{"compound": "a (100) superlattice of rutile TiO2 and SnO2", "system": "1 and 1 cation planes in turn, stress-free, space group Cmm2, the ideal rutile cell's axes", "method": "PBEsol on r2SCAN+rVV10 geometries", "remark": "not checked against measurements", "mean Born effective charge Z*aa of Sn [e]": 5.03, "average Born dynamical charge of Sn along b [e]": 5.03, "avg. Sn Born effective charge (BEC, cc component) [e]": 4.39, "mean Born effective charge Z*aa of Ti [e]": 4.97, "average Born dynamical charge of Ti along b [e]": 4.97, "avg. Ti Born effective charge (BEC, cc component) [e]": 7.05}
{"compound": "TiO2 (rutile phase, 8-f.u. supercell, 5 Ti replaced with Sn)", "system": "one quasi-random cell, stress-free, space group Imm2, the ideal rutile cell's axes a ≤ b", "method": "PBEsol on r2SCAN+rVV10 geometries", "remark": "not checked against measurements", "mean Born effective charge Z*aa of Sn [e]": 4.38, "average Born dynamical charge of Sn along b [e]": 4.38, "avg. Sn Born effective charge (BEC, cc component) [e]": 4.85, "mean Born effective charge Z*aa of Ti [e]": 5.52, "average Born dynamical charge of Ti along b [e]": 5.52, "avg. Ti Born effective charge (BEC, cc component) [e]": 6.77}